vdW-DF3-opt2 predicts that Sc₂GeS (P6₃/mmc) has a cell volume per atom of 19.2 Å3/atom.

HSE gives Zr₂Si₃C₅ (I4̄m2) (remark: doubtful) a calculated Eg of 0.33 eV.

HSE gives La₂Zn₂Sn (Immm) a lowest zone-centre optic mode frequency (negative when imaginary) of 79.89 cm⁻¹.

HSE predicts that Mg3GeN (Pm-3m) has a near-Fermi-level density of states (DOS, window half-width ≈ 0.2 eV) of 0.341 states/eV per atom.